PBEsol on HSE06 geometries gives Ir at the Al position in 2H-aluminum nitride (charge -2, spin 1, about C3v symmetry, nucleus: Al with 4 N at 1.82 to 1.91 Å, 3.48 Å from the atom with the most spin, mean of 3 alike) a quadrupole coupling eQVzz/h of ²⁷Al of -5.37 MHz and a net spin on the atom (in its Voronoi cell) of 0.005 electrons.

DD-PBE0 on HSE06 geometries gives Pd at the Al position in sapphire (aluminium oxide) (charge -1, spin 1, about C3 symmetry, nucleus: Al with 6 O at 1.89 to 1.95 Å, 2.68 Å from the atom with the most spin) a quadrupole coupling eQVzz/h of ²⁷Al of 2.12 MHz and a net spin on the atom (in its Voronoi cell) of -0.004 electrons.